First-principles data

formula & functional & remark & result \\
\hline
one Au atom on free-standing graphene with a four-atom hole (one C and its three neighbours) whose 6 rim atoms each carry one H & r2SCAN+rVV10 & this method missed its lab check; the highest hop lies on one face, not in the crossing & energy relative to the free atom (at the transition state for passing through) -0.05 eV; energy relative to bulk Au (at the transition state for passing through) 3.76 eV; energy relative to an adatom on the pristine sheet (at the transition state for passing through) 0.45 eV \\
one W atom on free-standing pristine monolayer 1H-WSe2, at 2% biaxial tension & RPBE on r2SCAN+rVV10 geometries & the same calculation in r2SCAN+rVV10 missed its lab check; the top is a crossing of two electronic states & energy relative to the free atom (at the transition state for passing through) -0.42 eV \\
one Sb adatom on free-standing monolayer 1H-MoS$_2$ with a 21.8° pentagon-heptagon tilt boundary containing Mo-Mo bonds & RPBE on r2SCAN+rVV10 geometries & the same calculation in r2SCAN+rVV10 missed its lab check; the saddle is unconfirmed & energy relative to the free atom (at the transition state for passing through) 1.42 eV; energy relative to an adatom on the pristine sheet (at the transition state for passing through) 1.22 eV \\
one Fe adatom on free-standing monolayer 1H-MoS$_2$ carrying a columnar O double substitution of S & HSE06+rVV10 on r2SCAN+rVV10 geometries & the same calculation in r2SCAN+rVV10 missed its lab check & energy relative to the free atom (at the transition state for passing through) 1.81 eV; energy relative to an adatom on the pristine sheet (at the transition state for passing through) 2.85 eV \\
Zr (single atom) / free-standing 1L h-BN with divacancy & rev-vdW-DF2 on r2SCAN+rVV10 geometries & the same calculation in r2SCAN+rVV10 missed its lab check; an electronic state is unsure & energy relative to the free atom (at the transition state for passing through) -7.87 eV; energy relative to an adatom on the pristine sheet (at the transition state for passing through) -6.78 eV \\
isolated Hf atom on unsupported graphene with a divacancy whose rim has 4 C sites occupied by O & HSE06+rVV10 on r2SCAN+rVV10 geometries & the same calculation in r2SCAN+rVV10 missed its lab check & energy relative to the free atom (at the transition state for passing through) -4.24 eV; energy relative to an adatom on the pristine sheet (at the transition state for passing through) -2.61 eV \\
one C atom on free-standing monolayer h-BN with a single B vacancy & rev-vdW-DF2 on r2SCAN+rVV10 geometries & r2SCAN+rVV10 missed the one such barrier measured; partly strain, at r2SCAN+rVV10's lattice constant & energy relative to the free atom (at the transition state for passing through) -13.57 eV \\
one Li atom on defect-free freestanding single-layer 1T-HfS$_2$ & rev-vdW-DF2 on r2SCAN+rVV10 geometries & the same calculation in r2SCAN+rVV10 missed its lab check; may not be converged & energy relative to the free atom (at the transition state for passing through) 0.82 eV \\
Cr single atom + V_S(top) in free-standing 1T-SnS$_2$ monolayer & r2SCAN+rVV10 & this method missed its lab check & energy relative to the free atom (at the transition state for passing through) -2.00 eV; energy relative to bulk Cr (at the transition state for passing through) 1.75 eV; energy relative to an adatom on the pristine sheet (at the transition state for passing through) 1.20 eV \\
In adatom on a free-standing 1H-WSe$_2$ monolayer with two neighbouring V_Se2 column vacancies, top and bottom Se missing in each & HSE06+rVV10 on r2SCAN+rVV10 geometries & the same calculation in r2SCAN+rVV10 missed its lab check; the highest hop lies on one face, not in the crossing & energy relative to the free atom (at the transition state for passing through) -1.76 eV; energy relative to an adatom on the pristine sheet (at the transition state for passing through) -0.89 eV \\
one Zn atom on free-standing pristine monolayer 1T-SnS2 & HSE06+rVV10 on r2SCAN+rVV10 geometries & the same calculation in r2SCAN+rVV10 missed its lab check; may not be converged & energy relative to the free atom (at the transition state for passing through) 2.66 eV \\
single V atom on freestanding monolayer 1H-MoS$_2$ with one Mo and three adjacent S atoms removed from the upper face & r2SCAN+rVV10 & this method missed its lab check; the top is a crossing of two electronic states & energy relative to the free atom (at the transition state for passing through) -6.08 eV; energy relative to bulk V (at the transition state for passing through) -1.17 eV; energy relative to an adatom on the pristine sheet (at the transition state for passing through) -3.64 eV \\
one V atom on free-standing pristine monolayer 1H-MoSe2 & RPBE on r2SCAN+rVV10 geometries & the same calculation in r2SCAN+rVV10 missed its lab check; the top is a crossing of two electronic states & energy relative to the free atom (at the transition state for passing through) -0.53 eV \\
one Ni atom on free-standing monolayer 1T-PtSe2 with one Pt vacancy & RPBE on r2SCAN+rVV10 geometries & the same calculation in r2SCAN+rVV10 missed its lab check & energy relative to the free atom (at the transition state for passing through) -2.83 eV \\
one Si atom on free-standing graphene with a divacancy & HSE06-D3(BJ) on r2SCAN+rVV10 geometries & r2SCAN+rVV10 missed the one such barrier measured; partly strain, at r2SCAN+rVV10's lattice constant & energy relative to the free atom (at the transition state for passing through) -2.52 eV \\
one Cr atom on free-standing monolayer 1T-PtS2 with one S vacancy in the upper face & r2SCAN+rVV10 & this method missed its lab check & energy relative to the free atom (at the transition state for passing through) -1.21 eV; energy relative to bulk Cr (at the transition state for passing through) 2.54 eV; energy relative to an adatom on the pristine sheet (at the transition state for passing through) 0.70 eV \\
one Nb atom on defect-free freestanding single-layer 1T-PtSe$_2$ & r2SCAN+rVV10 & this method missed its lab check; may not be converged & energy relative to the free atom (at the transition state for passing through) -4.80 eV; energy relative to bulk Nb (at the transition state for passing through) 1.97 eV \\
Mo single atom on a free-standing 1H-WS$_2$ monolayer with a single O-for-S substitution in the top S layer & rev-vdW-DF2 on r2SCAN+rVV10 geometries & the same calculation in r2SCAN+rVV10 missed its lab check & energy relative to the free atom (at the transition state for passing through) 1.47 eV; energy relative to an adatom on the pristine sheet (at the transition state for passing through) 2.45 eV \\
isolated Ti atom on suspended defect-free single-layer 2H-WSe$_2$, strained 6% biaxially in tension & r2SCAN+rVV10 & this method missed its lab check; may not be converged; the highest hop lies on one face, not in the crossing & energy relative to the free atom (at the transition state for passing through) -1.76 eV; energy relative to bulk Ti (at the transition state for passing through) 3.12 eV \\
Mg single atom + V_S(top) in free-standing 1T-ZrS$_2$ monolayer & rev-vdW-DF2 on r2SCAN+rVV10 geometries & the same calculation in r2SCAN+rVV10 missed its lab check & energy relative to the free atom (at the transition state for passing through) 0.60 eV; energy relative to an adatom on the pristine sheet (at the transition state for passing through) 2.31 eV \\
one Y atom on a free-standing GaS monolayer missing one S atom from its upper face & rev-vdW-DF2 on r2SCAN+rVV10 geometries & the same calculation in r2SCAN+rVV10 missed its lab check; may not be converged; the highest hop lies on one face, not in the crossing & energy relative to the free atom (at the transition state for passing through) -2.80 eV; energy relative to an adatom on the pristine sheet (at the transition state for passing through) -1.06 eV \\
isolated Ir atom on suspended defect-free single-layer 2H-WSe$_2$, strained 2% biaxially in tension & rev-vdW-DF2 on r2SCAN+rVV10 geometries & the same calculation in r2SCAN+rVV10 missed its lab check; may not be converged & energy relative to the free atom (at the transition state for passing through) -2.43 eV \\
Cr single atom + V_Se(top) in free-standing 1T-PtSe$_2$ monolayer & RPBE on r2SCAN+rVV10 geometries & the same calculation in r2SCAN+rVV10 missed its lab check & energy relative to the free atom (at the transition state for passing through) -0.98 eV; energy relative to an adatom on the pristine sheet (at the transition state for passing through) 0.15 eV \\
single Zr atom on freestanding pristine monolayer 1H-MoSe$_2$ & RPBE on r2SCAN+rVV10 geometries & the same calculation in r2SCAN+rVV10 missed its lab check & energy relative to the free atom (at the transition state for passing through) -1.41 eV \\
single Ir adatom on freestanding graphene with one C vacancy, lattice expanded 2% in both in-plane directions & rev-vdW-DF2 on r2SCAN+rVV10 geometries & the same calculation in r2SCAN+rVV10 missed its lab check; the saddle is unconfirmed & energy relative to the free atom (at the transition state for passing through) -7.47 eV; energy relative to an adatom on the pristine sheet (at the transition state for passing through) -5.82 eV \\
one fluorine atom on free-standing single-layer hexagonal BN containing a single boron vacancy & rev-vdW-DF2 on r2SCAN+rVV10 geometries & r2SCAN+rVV10 missed the one such barrier measured; partly strain, at r2SCAN+rVV10's lattice constant & energy relative to the free atom (at the transition state for passing through) -2.27 eV; energy relative to ½ F2 (at the transition state for passing through) -1.10 eV; energy relative to an adatom on the pristine sheet (at the transition state for passing through) -0.19 eV \\
one nickel atom on an unsupported 1H-MoS$_2$ monolayer with a pair of sulfur vacancies stacked directly above one another in the two faces & r2SCAN+rVV10 & this method missed its lab check; the top is a crossing of two electronic states & energy relative to the free atom (at the transition state for passing through) -1.75 eV; energy relative to bulk Ni (at the transition state for passing through) 3.10 eV; energy relative to an adatom on the pristine sheet (at the transition state for passing through) 1.52 eV \\
Ti adatom on a free-standing h-BN monolayer with a 21.8° 5-7 grain boundary with N-N bonds & HSE06+rVV10 on r2SCAN+rVV10 geometries & the same calculation in r2SCAN+rVV10 missed its lab check; a lower path may be missing; the highest hop lies on one face, not in the crossing & energy relative to the free atom (at the transition state for passing through) -0.16 eV; energy relative to an adatom on the pristine sheet (at the transition state for passing through) 0.54 eV \\
one Sr atom on free-standing pristine monolayer 1T-PtSe2 & HSE06+rVV10 on r2SCAN+rVV10 geometries & the same calculation in r2SCAN+rVV10 missed its lab check; may not be converged & energy relative to the free atom (at the transition state for passing through) 0.67 eV \\
one Mg atom on free-standing graphene with a divacancy whose 4 rim atoms are replaced by O & rev-vdW-DF2 on r2SCAN+rVV10 geometries & the same calculation in r2SCAN+rVV10 missed its lab check; the top is a crossing of two electronic states; may not be converged & energy relative to the free atom (at the transition state for passing through) -0.19 eV; energy relative to an adatom on the pristine sheet (at the transition state for passing through) -0.04 eV \\
one Cr atom on free-standing monolayer 1T-TiS2 with two S vacancies, one in each face and as close as they can be & rev-vdW-DF2 on r2SCAN+rVV10 geometries & the same calculation in r2SCAN+rVV10 missed its lab check; includes a lasting relaxation of the sheet; the empty opening is metastable & energy relative to the free atom (at the transition state for passing through) -1.98 eV; energy relative to an adatom on the pristine sheet (at the transition state for passing through) 1.49 eV \\
one Ti atom on unsupported 1T-PtSe$_2$ monolayer with one missing Pt atom & r2SCAN+rVV10 & this method missed its lab check; may not be converged; the atom pulls one of the sheet's from its place & energy relative to the free atom (at the transition state for passing through) -5.14 eV; energy relative to bulk Ti (at the transition state for passing through) -0.27 eV \\